Computed values

ferroelectric NaNO2; DFT (r2SCAN); largest coupling of a longitudinal thickness vibration: 1.1 %; largest longitudinal piezoelectric strain coefficient: 9.0 pC/N; largest longitudinal piezoelectric stress coefficient: 0.11 C/m²; largest transverse coefficient e31,f of a clamped film: 0.22 C/m²; largest longitudinal piezoelectric voltage coefficient: 251.2 mV m/N; largest harvesting figure e31,f²/ε: 1.4 GPa
β-CuSCN (space group P63mc, No. 186); DFT (r2SCAN); largest coupling of a longitudinal thickness vibration: 0.0 %; largest longitudinal piezoelectric strain coefficient: 1.0 pC/N; largest longitudinal piezoelectric stress coefficient: 0.06 C/m²; largest transverse coefficient e31,f of a clamped film: 0.07 C/m²; largest longitudinal piezoelectric voltage coefficient: 20.5 mV m/N; largest harvesting figure e31,f²/ε: 0.1 GPa
ZnCaPCl (space group P63mc, No. 186); r2SCAN+rVV10; largest coupling of a longitudinal thickness vibration: 6.1 %; largest longitudinal piezoelectric strain coefficient: 8.2 pC/N; largest longitudinal piezoelectric stress coefficient: 0.68 C/m²; largest longitudinal piezoelectric voltage coefficient: 82.3 mV m/N; hydrostatic piezoelectric coefficient: 10.2 pC/N; largest piezoelectric shear coefficient: 5.1 pC/N
SD-Li2PO2N; DFT (r2SCAN); largest coupling of a longitudinal thickness vibration: 4.9 %; largest longitudinal piezoelectric strain coefficient: 5.0 pC/N; largest longitudinal piezoelectric stress coefficient: 0.90 C/m²; largest longitudinal piezoelectric voltage coefficient: 66.5 mV m/N; hydrostatic piezoelectric coefficient: 0.4 pC/N; largest piezoelectric shear coefficient: 6.6 pC/N